formula; system; theory; remark; Ta 4f7/2 core-level shift with respect to the substrate line [eV]
clean, distorted cubic TaN(100) surface; "surface Ta atom (bonded to 5 N, and to N of the adsorbate; 0.6 Å below the adsorbate-free surface's top heavy atom; one of 3 alike) beside reacted Sn(NMe2)4 (split into C6H18N3Sn (on Ta) and C2H6N (on Ta)), adsorbate coverage of 0.65 per nm²"; RPBE ΔSCF on r2SCAN+rVV10 geometries; "its lab check passed, but had no case like this; the thin slab distorts; the surface is metastable, as it has a lower form; the slab is probably too thin, so it may be 0.4 eV off; other products may be lower"; -0.05